| crystal | symmetry | system | theory | result |
|---|---|---|---|---|
| Ag1 Ni2 Sc3 | No. 123 | in the unit cell of Sc3Pd2Ag | DFT-r2SCAN | bulk modulus 70 GPa |
| B1 Pt6 Zr2 | No. 225 | in the unit cell of V2Pt6B | r²SCAN+SOC | DOS within ~0.2 eV of EF 1.022 states/eV per atom |